Computed values

RPBE//rev-vdW-DF2 run on N₂H₄* → NH₂NH* + H* on Mo(110) precovered with 1.7 C₆H₆/nm², 1.75 nm² cell (remark: any barrier to entering the layer is left out) finished: transition-state energy relative to the gas-phase reactant = 0.18 eV
RPBE//rev-vdW-DF2 run on reaction Ru(CH2CHCHCH2)(PhEt)* → Ru(CH2CHCHCH2)* + PhEt* on Ru(10-15) precovered with 1.2 PhEt per nm², 1.69 nm² cell, PhEt: ethylbenzene (remark: the barrier may be too high, as the path starts above the reactants' lowest state; the saddle has no imaginary mode on a rigid slab) finished: transition-state energy relative to the gas-phase reactant = -0.74 eV
RPBE//rev-vdW-DF2 run on reaction Ir(MeCp)(chd)* → Ir(cyclo[CH2CHCHCHCHCH])(MeCp)* + H* on Ir(111) precovered with 5.6 CO per nm², 1.61 nm² cell, chd: 1,3-cyclohexadiene (remark: any barrier to entering the layer is left out) finished: transition-state energy relative to the gas-phase reactant = 0.76 eV
RPBE//rev-vdW-DF2 run on elementary reaction WOCl₄* → WCl₄* + O* on Si-terminated WSi₂(112) (tetragonal phase) at a preadsorbed Si coverage of 14.5 nm⁻², 1.24 nm² cell (remark: the barrier may be too high, as the path starts above the reactants' lowest state; the saddle has no imaginary mode on a rigid slab; the search may have missed a lower arrangement of the layer; further bonds break past the saddle) finished: transition-state energy relative to the gas-phase reactant = 0.33 eV
RPBE//rev-vdW-DF2 run on the reaction SiCl3F* → SiCl2F* + Cl* on Si-terminated HfSi(210) (axes b < c < a) (remark: the saddle is mainly another motion than the bond's breaking) finished: transition-state energy relative to the gas-phase reactant = 0.56 eV
rev-vdW-DF2 run on reaction Ni(CO)4* → Ni(CO)3* + CO* on Ni-terminated δ-Ni2Si(100) (axes b < a < c) precovered with 3.8 CO per nm², 1.05 nm² cell (remark: this method missed its lab check on clean surfaces' barriers; the layer rearranges into a higher form than its reference, and a lower one may exist; only an estimate, as no saddle converged) finished: transition-state energy relative to the gas-phase reactant = -1.62 eV
RPBE//rev-vdW-DF2 run on the reaction CH3CH(CH3)OH* → CH3C(CH3)OH* + H* on Rh(111) precovered with 6.0 Cl per nm², 1.01 nm² cell (remark: the barrier may be too high, as the path starts above the reactants' lowest state; the barrier may be too low, as DFT didn't follow the whole path; any barrier to entering the layer is left out) finished: transition-state energy relative to the gas-phase reactant = 1.34 eV
rev-vdW-DF2 run on AlCl3(a) → AlCl2(a) + Cl(a) on Al-terminated Al3Ti(110) predosed to a coverage of 6.4 I atoms/nm², simulation cell of 1.4 nm² in the surface plane (remark: this method missed its lab check on clean surfaces' barriers; the layer has a lower arrangement that the search missed; the saddle has no imaginary mode on a rigid slab; getting through the layer probably has a higher barrier; the saddle is mainly another motion than the bond's breaking) finished: transition-state energy relative to the gas-phase reactant = 0.60 eV